DFT results

We ran vdW-DF-cx on CsNbB2O6 in Pmn21 and found that its formation energy is -2.59 eV/atom.